Simulation summary

Calculations on the reaction O-H* + O-Zn(OH)* → (O)2Zn* + H2O (condensation; following O-H* + ZnMe2 → O-ZnMe* + CH4 and then O-ZnMe* + H2O → O-Zn(OH)* + CH4; the grafted Zn is bonded to one O and two OH of the surface) on α-Al2O3(0001) hydroxylated to 15.3 bridging OH/nm² (1.37 nm² supercell) with transition-state theory on HSE06-D3(BJ)//r²SCAN+rVV10 (remark: not checked against measurements; the products lie above the transition state) yield a log₁₀(k/s⁻¹) for barrier crossing at 100 °C of -2.2, a log₁₀(k/s⁻¹) for barrier crossing at 200 °C of 0.7, a log₁₀(k/s⁻¹) for barrier crossing at 300 °C of 2.6 and a log₁₀(k/s⁻¹) for barrier crossing at 400 °C of 3.9.

With transition-state theory on r²SCAN+rVV10, we obtain for the reaction O-H* + Ti(NMe2)4 → O-Ti(NMe2)3* + HNMe2 (first ligand exchange) on GaAs (110) surface, OH:Ga = 1:1 and H:As = 1:1 in the top layer, OH on Ga and H on As (1.35 nm² surface cell) (remark: this method missed its lab check on barriers) a log10 k (s⁻¹) for barrier crossing from the adsorbed state, 100 °C of 10.1, a log10 k (s⁻¹) for barrier crossing from the adsorbed state, 200 °C of 10.6, a log10 k (s⁻¹) for barrier crossing from the adsorbed state, 300 °C of 10.9 and a log10 k (s⁻¹) for barrier crossing from the adsorbed state, 400 °C of 11.1.

With transition-state theory on rev-vdW-DF2//r²SCAN+rVV10, we obtain for the etch step (*N)SiF3 + HCl(g) → *NH + SiClF3(g) (HCl breaking the last Si-N back bond; once the site has reacted with 2 HF) on a-Si3N4 with 4.3 NH2/nm² and 4.3 NH/nm² (reacting Si initially has nearest neighbors F at 1.57, 1.58 and 1.59 Å and N at 1.68 Å and loses its bond to the one at 1.68 Å, 1.16 nm² cell) (remark: r2SCAN+rVV10 missed its lab check on barriers; a higher saddle may lie on the way; a proton is already shared or passed in the adsorbed state; its edge-sharing tetrahedra may be unusually reactive; one patch of a glass that a learned potential made; one site of one small amorphous model; the reference surface relaxed to a lower form; the surface is metastable, as it has a lower form) a log₁₀ of the surface reaction rate constant k (s⁻¹) from the adsorbed state at 25 °C of -37.2, a log₁₀ of the surface reaction rate constant k (s⁻¹) from the adsorbed state at 250 °C of -15.8 and a log₁₀ of the surface reaction rate constant k (s⁻¹) from the adsorbed state at 600 °C of -4.2.

With transition-state theory on HSE06-D3(BJ)//r²SCAN+rVV10, we obtain for the etch step (*Ge)3GeF + H2O(g) + H2O(g) → (*Ge)3Ge(OH) + HF(g) + H2O(g) (H2O replacing F, with a second H2O as the proton's relay) on Ge(111):F with one F per top Ge (1.25 nm² surface cell) (remark: r2SCAN+rVV10 missed its lab check on barriers; the products lie above the transition state) a log10 k (k in s⁻¹) at 25 °C, starting from the adsorbed state of 9.8, a log10 k (k in s⁻¹) at 250 °C, starting from the adsorbed state of 11.1 and a log10 k (k in s⁻¹) at 600 °C, starting from the adsorbed state of 11.7.

With transition-state theory on HSE06-D3(BJ)//r²SCAN+rVV10, we obtain for the reaction O-Zr(NEtMe)3* + H2S → O-Zr(NEtMe)2(SH)* + HNEtMe (co-reactant's ligand exchange; following O-H* + Zr(NEtMe)4 → O-Zr(NEtMe)3* + HNEtMe; the grafted Zr is bonded to one O and one OH of the surface) on α-cristobalite SiO2(101) surface with 4.9 single silanol groups/nm² (1.63 nm² supercell) (remark: r2SCAN+rVV10 missed its lab check on barriers) a log k (k in s⁻¹) for crossing the barrier from an intermediate, 100 °C of 3.1, a log k (k in s⁻¹) for crossing the barrier from an intermediate, 200 °C of 4.7, a log k (k in s⁻¹) for crossing the barrier from an intermediate, 300 °C of 5.6 and a log k (k in s⁻¹) for crossing the barrier from an intermediate, 400 °C of 6.3.

With transition-state theory on r²SCAN+rVV10, we obtain for the reaction NH3 → NH2* + H* (dissociative adsorption) on bare Co(0001) (0.84 nm² cell) (remark: this method missed its lab check on barriers) a log10 k (s⁻¹) for barrier crossing from the adsorbed state, 400 °C of 5.7.

Calculations on the reaction Si-H* + Mg(EtCp)2 → Si-Mg(EtCp)* + EtCpH (ligand exchange on a hydrogen-ended surface) on Si(100)-(2×1), with one H on each dimer atom (1.18 nm² cell) with transition-state theory on HSE06-D3(BJ)//r²SCAN+rVV10 with a ωB97M-V cluster correction (remark: not checked against measurements) yield a log10 k for the surface reaction of the adsorbed reactant (k in s⁻¹, 100 °C) of -7.9, a log10 k for the surface reaction of the adsorbed reactant (k in s⁻¹, 200 °C) of -3.5, a log10 k for the surface reaction of the adsorbed reactant (k in s⁻¹, 300 °C) of -0.7 and a log10 k for the surface reaction of the adsorbed reactant (k in s⁻¹, 400 °C) of 1.3.

Calculations on the reaction N-TiI3* + NH3 → N-TiI2(NH2)* + HI (co-reactant's ligand exchange; following N-H* + TiI4 → N-TiI3* + HI; the grafted Ti is bonded to one N and two NH of the surface) on TiN(111), with a full layer of NH in the places of the next N (0.93 nm² cell) with transition-state theory on rev-vdW-DF2//r²SCAN+rVV10 (remark: r2SCAN+rVV10 missed its lab check on barriers; a higher saddle may lie on the way; the products lie above the transition state; the reference surface isn't in its lowest form) yield a log10 k (s⁻¹) for barrier crossing from the adsorbed state, 300 °C of -1.7 and a log10 k (s⁻¹) for barrier crossing from the adsorbed state, 400 °C of 0.4.

Calculations on the reaction PHC(CH3)3* → PC(CH3)3* + H* (decomposition of an adsorbed fragment; the group's H moves to a surface Ge atom that is three or more bonds from its site, and its P atom bonds to a surface Si atom that is two bonds from its site) at the two atoms of one dimer (Si-PHC(CH3)3 and Si-H) on otherwise clean Si0.5Ge0.5(001)-(2×1) strained to the Si lattice constant (−2.0%) (2.36 nm² surface cell) with transition-state theory on r²SCAN+rVV10 (remark: this method missed its lab check on barriers; may be too high, as neighbouring dimers tilt alike at a saddle; one random arrangement of the alloy) yield a log10 of the rate constant in s⁻¹ at 400 °C of 5.8, a log10 of the rate constant in s⁻¹ at 600 °C of 7.4, a log10 of the rate constant in s⁻¹ at 800 °C of 8.4 and a log10 of the rate constant in s⁻¹ at 1000 °C of 9.1.

With transition-state theory on r²SCAN+rVV10, we obtain for the etch step *RuOCl + *Cl → RuOCl2(g) (the Ru is an adatom, and takes Cl from the terrace) on Ru(10-10) with 1.1×10¹⁴ Cl/cm² on its terrace (0.92 nm² surface cell) (remark: not checked against measurements; r2SCAN+rVV10's magnetism here may be an artefact; the products lie above the transition state) a log10 of the rate constant for crossing the barrier (in s⁻¹) at 25 °C of 5.0, a log10 of the rate constant for crossing the barrier (in s⁻¹) at 250 °C of 8.3 and a log10 of the rate constant for crossing the barrier (in s⁻¹) at 600 °C of 10.0.

Calculations on the reaction O-H* + Ti(NMe2)4 → O-Ti(NMe2)3* + HNMe2 (first ligand exchange) on hydroxylated bixbyite In2O3(111), with 3.4 bridging OH per nm² (1.78 nm² cell) with transition-state theory on r²SCAN+rVV10 (remark: this method missed its lab check on barriers; a barrierless path may exist; a lower path may exist; other bonds change too) yield a log10 k (s⁻¹) for barrier crossing from the adsorbed state, 100 °C of 8.1, a log10 k (s⁻¹) for barrier crossing from the adsorbed state, 200 °C of 9.1, a log10 k (s⁻¹) for barrier crossing from the adsorbed state, 300 °C of 9.8 and a log10 k (s⁻¹) for barrier crossing from the adsorbed state, 400 °C of 10.2.

Calculations on the reaction C2H5* + H* → C2H6(g) (recombinative desorption) at two top atoms that face each other across a trough (Ga-C2H5 and N-H) on otherwise bare GaN(10-10) (1.32 nm² surface cell) with transition-state theory on r²SCAN+rVV10 (remark: this method missed its lab check on barriers) yield a log10 kIS→TS (k in s⁻¹, IS = start of the path) at 700 °C of 5.9, a log10 kIS→TS (k in s⁻¹, IS = start of the path) at 900 °C of 7.1 and a log10 kIS→TS (k in s⁻¹, IS = start of the path) at 1100 °C of 8.0.

With transition-state theory on r²SCAN+rVV10, we obtain for the reaction O-H* + Sb(OEt)3 → O-Sb(OEt)2* + EtOH (first ligand exchange) on monoclinic HfO2(-111) with hydroxyl coverages of 2.3 OH/nm² (terminal) and 2.3 OH/nm² (bridging) (1.31 nm² surface cell) (remark: this method missed its lab check on barriers; crowded by its periodic images; other bonds change too; the products lie above the transition state; the saddle may be that of another motion) a log10 k (s⁻¹) for barrier crossing from the adsorbed state, 100 °C of 6.1, a log10 k (s⁻¹) for barrier crossing from the adsorbed state, 200 °C of 7.7, a log10 k (s⁻¹) for barrier crossing from the adsorbed state, 300 °C of 8.7 and a log10 k (s⁻¹) for barrier crossing from the adsorbed state, 400 °C of 9.5.

Calculations on the reaction H* + H* → H2(g) (recombinative desorption) at neighbouring atoms of two dimers in one row (Ge-H and Sn-H) on H/Ge(001)-(2×1) (2.56 nm² surface cell) with transition-state theory on RPBE//r²SCAN+rVV10 (remark: r2SCAN+rVV10 missed its lab check on barriers) yield a log10 of the rate constant in s⁻¹ at 300 °C of 3.8, a log10 of the rate constant in s⁻¹ at 400 °C of 5.2 and a log10 of the rate constant in s⁻¹ at 500 °C of 6.2.

With transition-state theory on ωB97M-V//r²SCAN+rVV10, we obtain for the reaction Ga(CH3)2* → GaCH3* + CH3* (decomposition of an adsorbed fragment; the group's CH3 moves to a surface In atom that is bonded to its site, and its Ga atom bonds to a surface P atom that is two bonds from its site) at two bonded surface atoms (In-CH3 and P-Ga(CH3)2) on otherwise bare InP(110) (1.47 nm² surface cell) (remark: r2SCAN+rVV10 missed its lab check on barriers) a log10 of the rate constant in s⁻¹ at 400 °C of 5.8, a log10 of the rate constant in s⁻¹ at 550 °C of 7.1 and a log10 of the rate constant in s⁻¹ at 700 °C of 7.9.

With transition-state theory on HSE06-D3(BJ)//r²SCAN+rVV10, we obtain for the reaction Te (adatom) + P (top layer) → Te (top layer) + P (adatom) (an adatom's exchange into the top layer) on clean InP(110) surface (1.47 nm² surface cell) (remark: not checked against measurements) a log10 of the rate constant in s⁻¹ at 400 °C of 4.7, a log10 of the rate constant in s⁻¹ at 550 °C of 6.2 and a log10 of the rate constant in s⁻¹ at 700 °C of 7.2.